First-principles data

With r²SCAN+rVV10, we obtain for the ZrO2(210) (polar orthorhombic hafnia structure)–Cr(110) interface an interlayer distance at the interface of 1.49 Å.
With r²SCAN+rVV10, we obtain for the ZrO2(001) (tetragonal zirconia structure)–Ni(111) interface an interlayer distance at the interface of 1.68 Å.